First-principles data

SrPtAl₂Ge (I4mm, No. 107) | r²SCAN | reflectivity (450 nm) 54 % | reflectivity (550 nm) 52 % | reflectivity (633 nm) 49 % | reflectivity (650 nm) 48 %
Ba₂Au₃SnGe₄ (P4̄m2, No. 115) | r²SCAN | EFG Vzz (Ba) 3.55 ×10²¹ V/m² | η of the EFG at Ba 0.95 | magnitude of the Ba quadrupole coupling constant 20.3 MHz | highest-frequency Ba NQR line 11.5 MHz | EFG Vzz (Sn) -18.7 ×10²¹ V/m² | η of the EFG at Sn 0.00
Rb₃BaPu₂O₉ (Cm, No. 8) | r²SCAN | energy above the ground-state hull 52 meV/atom | E_coh per atom 4.91 eV atom⁻¹ | density 6.39 g/cm^3 | DFT+SOC formation energy -2.560 eV atom⁻¹
NbW (P4/nmm, No. 129) | r²SCAN | shear modulus G 87.5 GPa | modulus of elasticity 234 GPa | Poisson's ratio ν 0.34 | density 13.7 g/cm^3 | K 242 GPa | universal anisotropy 0.29